Calculated properties

Calculations on Ge-substituted wurtzite Al<sub>0.75</sub>Sc<sub>0.25</sub>N (cation-site fraction 6.25%) with compensating cation vacancies (cation-site fraction 2.08%) (fully relaxed, single Al<sub>32</sub>Sc<sub>12</sub>Ge<sub>3</sub>N<sub>48</sub> SQS) with r2SCAN meta-GGA (remark: not checked against measurements) yield a cell length a of 3.228 Å and a c-axis lattice parameter of 5.028 Å.
With non-spin-polarized r2SCAN+rVV10//rev-vdW-DF2, we obtain for the H-transfer step from adsorbed NH<sub>3</sub> to the W(110) surface, NH<sub>3</sub>* → NH<sub>2</sub>* + H* (remark: the same calculation in rev-vdW-DF2 missed its lab check; these minima needn't be the lowest) an E<sub>TS</sub> − E<sub>min</sub>, with min the local minimum just before the transition state of 0.853 eV and a reverse barrier from the local minimum just after the transition state of 1.833 eV.
Calculations on O-site vacancy in a low-density amorphous InGaZnO<sub>4</sub> model (5.24 g/cm³) (168-atom cell, configuration 4) with HSE06 + transition-state theory with r2SCAN prefactors (remark: a learned potential made the glass; not checked against measurements) yield a log10 of the defect diffusion coefficient in cm²/s for charge state +2 at 100 °C of -25.8, a log10 of the defect diffusion coefficient in cm²/s for charge state +2 at 200 °C of -20.9, a log10 of the defect diffusion coefficient in cm²/s for charge state +2 at 300 °C of -17.8 and a log10 of the defect diffusion coefficient in cm²/s for charge state +2 at 400 °C of -15.5.
Calculations on a Si atom (in SiH; bonded to H, and to 3 Ru of the surface) of the adsorbed product of the step SiH3* → SiH2* + H* (earlier: SiH4 dissociates at its bond to H) on adsorbate-free Ru (0001) facet (surface coverage 0.99 nm⁻²) with r2SCAN on r2SCAN+rVV10 geometries (remark: the product may have lower forms) yield a ground-state Bader charge of Si of 1.26 e, a q<sub>Bader</sub>(Si) with the core hole (hole charge included) of 0.20 e and a Bader electron gain ΔN of the adsorbate in response to core ionization (overestimates the transferred charge) of 1.72.
With r2SCAN+rVV10, we obtain for anatase-type TiO<sub>2</sub> containing 1 oxygen vacancy and 2 Ti-site Lu for every 8 formula units (minimum-energy configuration among those examined, symmetry P1, at zero applied stress) (remark: not checked against measurements; the anatase cell is probably only metastable; the anatase cell is partly reconstructed; 4f levels left out) a calculated energy gap of 3.30 eV.
Calculations on a vacant N site near the interface of Si<sub>3</sub>N<sub>4</sub> on both polar faces of GaN (Ga-face (0001) GaN/a-Si<sub>3</sub>N<sub>4</sub> interface 1, site 3.7 Å into the Si<sub>3</sub>N<sub>4</sub>, bonded to 3 Si, E<sub>F</sub> = E<sub>VBM</sub> of GaN, μ from N<sub>2</sub> molecules) with HSE06 hybrid DFT (remark: one site in one model; includes a wider rearrangement of the stack; not checked against measurements) yield an E^f (q = +1) of -1.84 eV.
Calculations on the etch step (*O)2Si(OH)2 + HF(g) → (*O)SiF(OH)2 + *OH (HF breaking the Si-O back bond) on OH-covered SiO<sub>2</sub> (0001) surface (α-quartz model) with 9.7 silanediol-type hydroxyls per nm², counted as OH (in-plane supercell area: 1.44 nm2) with ωB97M-V//r2SCAN+rVV10 with a CCSD(T) cluster correction (remark: r2SCAN+rVV10 missed its lab check on barriers) yield an activation energy from the adsorbed state of 1.68 eV, an apparent activation barrier relative to the separated reactants of 1.24 eV and a barrier height for the reverse reaction of 1.14 eV.
With r2SCAN meta-GGA, we obtain for a Ca atom occupying an Al lattice site in aluminum arsenide (AlAs) a shortest Ca–As bond length, q = +1 of 2.80 Å, a Δr(Ca) from the lattice site, q = +1 of 1.06 Å, a shortest Ca–As bond length, q = 0 of 2.72 Å, a Δr(Ca) from the lattice site, q = 0 of 0.63 Å, a shortest Ca–As bond length, q = -1 of 2.70 Å and a Δr(Ca) from the lattice site, q = -1 of 0.16 Å.
With r2SCAN meta-GGA, we obtain for Al on Zr's site next to interstitial F in monoclinic ZrO2 in P21/c (charge -2, on the O site with 3 Zr at 2.05 to 2.16 Å) a net atomic charge from Bader analysis for one O atom 3.7 Å from the center of the defect of -1.46 e, a net atomic charge from Bader analysis for one O atom 3.8 Å from the center of the defect of -1.39 e and a net atomic charge from Bader analysis for one Zr atom 3.9 Å from the center of the defect of 2.65 e.
With ωB97M-V//ωB97X-D3(BJ), we obtain for the gas-phase dissociative ionization e⁻ + MoO2(OiPr) → MoO2⁺ + OiPr + 2 e⁻ (remark: not checked against measurements) a thermochemical onset at 0 K of 13.14 eV.
Calculations on SiCl2F adsorbed on Ni-terminated δ-Ni2Si(100) (axes b < a < c) with RPBE//rev-vdW-DF2 (remark: the same calculation in rev-vdW-DF2 missed its lab check) yield a formation energy (gas-phase reference states: HF, SiH<sub>4</sub>, HCl, H<sub>2</sub>) of -3.18 eV.
With PBEsol (partly with r2SCAN force constants) + T-matrix and Boltzmann transport, we obtain for O on Sb's site in AlSb in F-43m (charge -1, O relaxed off the site, no free-carrier scattering, 1e20 defects/cm³) (remark: the same calculation in r2SCAN missed its lab check on dopants that give free carriers; the defect's scattering is probably a little low) an avg. phonon-defect relaxation rate 1/τ<sub>def</sub> (f = 0.5 THz) of 0.77 ns⁻¹, an avg. phonon-defect relaxation rate 1/τ<sub>def</sub> (f = 1 THz) of 24 ns⁻¹, an avg. phonon-defect relaxation rate 1/τ<sub>def</sub> (f = 1.5 THz) of 65 ns⁻¹, an avg. phonon-defect relaxation rate 1/τ<sub>def</sub> (f = 2 THz) of 110 ns⁻¹ and an avg. phonon-defect relaxation rate 1/τ<sub>def</sub> (f = 3 THz) of 130 ns⁻¹.
With r2SCAN molecular dynamics, we obtain for one impact of a neutral 15 eV Ar atom on Si(100)-(2×1) surface with all dimers doubly occupied by Cl (one per dimer atom) (incident along the normal, aimed at a point 0.1 Å from the middle of the widest gap between the top atoms, on a line that passes 1.90 Å from Si 1.2 Å below the top and 0.15 Å from Si 2.5 Å below the top, slab at 0 K, depths below the host's highest atom, negative above it) (remark: the total energy wasn't well conserved; one trajectory, not a mean) a kinetic energy of the projectile at t = 1.3 fs of 15.03 eV, a kinetic energy of the projectile at t = 8.9 fs of 15.00 eV, a kinetic energy of the projectile at t = 16.6 fs of 14.70 eV, a kinetic energy of the projectile at t = 24.4 fs of 14.01 eV, a kinetic energy of the projectile at t = 32.3 fs of 13.49 eV and a kinetic energy of the projectile at t = 40.4 fs of 13.68 eV.
With HSE06 hybrid DFT, we obtain for a Ti interstitial defect in quartz-type GeO<sub>2</sub> (remark: a lower state may be missing; less sure for a partly filled d or f shell; the host's gap may be too narrow; this method missed its lab check) a transition level ε(+/0) measured from the VBM of 4.57 eV and a transition level ε(+/0) measured down from the CBM of 1.28 eV.
With RPBE//r2SCAN+rVV10, we obtain for the etch step *HfCl + HCl(g) → *HfCl-Cl + H (on 1 O) (HCl splitting its H-Cl bond; once the site has reacted with 1 HCl) on bare m-HfO<sub>2</sub>(-111) surface (in-plane supercell area: 1.31 nm2) (remark: not checked against measurements; other bonds change too; the product isn't quite the equation's) a reaction energy from the separated reactants to the product of -0.25 eV.
Calculations on the DEA reaction of an isolated Sb(OH) molecule yielding Sb⁻ and neutral OH with B2GP-PLYP-D3(BJ)//ωB97X-D3(BJ) (remark: not checked against measurements) yield a thermochemical onset at 0 K of 2.06 eV.
With a collision-limit estimate on r2SCAN-D4//PBE0-D3(BJ), we obtain for the gas-phase reaction Pb(OiPr)2 → Pb(OiPr) + OiPr (remark: not checked against measurements) an upper-bound log10 k(p→∞) at 200 °C, with k in s⁻¹ of -10.0, an upper-bound log10 k(p→∞) at 300 °C, with k in s⁻¹ of -4.8 and an upper-bound log10 k(p→∞) at 400 °C, with k in s⁻¹ of -1.2.
Calculations on a near-interface Ge dangling bond with three Ge back-bonds at Al<sub>2</sub>O<sub>3</sub>/Ge(001) (0.7 Å into the Ge from interface 1, the upper (001) face of Ge against Al2O3, total charge 0, reaction: Ge-H → bare Ge + H in a nearby bond) with HSE06 + transition-state theory with a kT/h prefactor (remark: one path at one site in one model; the bonds that change differ from those named; may include a change elsewhere in the stack; more than one step, with one saddle converged; not checked against measurements) yield a log10 of the ZPE-corrected forward rate constant in s⁻¹ at 125 °C of -1.8, a log10 of the ZPE-corrected forward rate constant in s⁻¹ at 400 °C of 4.4, a decadic logarithm of the ZPVE-corrected rate constant of the reverse reaction in s⁻¹ at 125 °C of 9.1 and a decadic logarithm of the ZPVE-corrected rate constant of the reverse reaction in s⁻¹ at 400 °C of 10.9.
With r2SCAN-D4//ωB97X-D3(BJ), we obtain for F⁺ fragment ion production via e⁻ + AlOF → AlO + F⁺ + 2e⁻ in the gas phase (remark: not checked against measurements) a thermochemical onset at 0 K of 23.32 eV.
With r2SCAN+rVV10, we obtain for one CO molecule in amorphous SiO2 with one OH group to six Si (modelled as Si36O75H6) (at one cell's lowest site, centred 3.17 Å from the nearest atom of the undisturbed glass, closest contact C to O 3.15 Å) (remark: not checked against measurements; the glass is a bond-switching model) an incorporation energy E<sub>inc</sub> (free-gas reference, negative means bound) of -0.33 eV and an E<sub>sol</sub>(with ZPE) − E<sub>sol</sub>(without ZPE) of 0.03 eV.
Calculations on a bilayer of MoSSe (Se-Mo-S from the bottom) on MoSe2 in AbA AcA stacking (sites lettered from the bottom, anions in capitals, strained to a common lattice) with DFT-LDA (remark: not checked against measurements) yield a stacking energy relative to AbA BaB of 74.55 meV per unit cell, an interlayer distance between facing atomic planes of 3.761 Å and an electrostatic potential jump from the vacuum below to the vacuum above of -710.6 mV.
Calculations on the band of the symmetric C-H stretch of CH3 bonded to C (mixed with the antisymmetric C-H stretch of CH3 bonded to O; 2 modes per cell) at the reacting site after the step N-H* + Hf(MeCp)2Me(OMe) → N-Hf(MeCp)2(OMe)* + CH4 on β-Si<sub>3</sub>N<sub>4</sub>(0001) functionalized with NH<sub>2</sub> at 6.0/nm² and NH at 6.0/nm² (slab model with a cell area of 1.5 nm²) with r2SCAN+rVV10 (remark: such values missed their lab check in r2SCAN+rVV10; the product may have lower forms) yield a harmonic frequency ω of the band's lowest-frequency mode of 3008 1/cm and an upper end of the band's harmonic frequency range of 3015 1/cm.
With ωB97M(2) with measured sublimation enthalpies, we obtain for deposition of solid Mo from gaseous MoO<sub>2</sub>I<sub>2</sub> and CH<sub>3</sub>CH<sub>2</sub>OH by MoO<sub>2</sub>I<sub>2</sub> + 3 CH<sub>3</sub>CH<sub>2</sub>OH → Mo + 3 CH<sub>3</sub>CHO + 2 H<sub>2</sub>O + 2 HI, with all other species gaseous (remark: the same calculation in ωB97M-V missed its lab check) a reaction enthalpy at 298 K of 2.22 eV.
With optB88-vdW//rev-vdW-DF2, we obtain for dissociation of adsorbed SiCl2CH2CHCH2 into SiClCH2CHCH2* and Cl* on Si-terminated CoSi2(111) (remark: not checked against measurements) a reaction energy with each species adsorbed separately of 0.19 eV.